First-principles data

compound; case; theory; remark; electron–phonon coupling strength (Huang–Rhys factor) in charge state -1, from the geometry of charge state 0
sapphire (alumina); Hᵢ–Mg_Al, total magnetic moment 0 μB for q = 0 and 1 μB for q = -1, metastable configuration at q = 0; HSE06 hybrid DFT; "one charge is never the lowest (negative U); one vibration describes it poorly; from an extrapolated curve; such values missed their lab check"; 61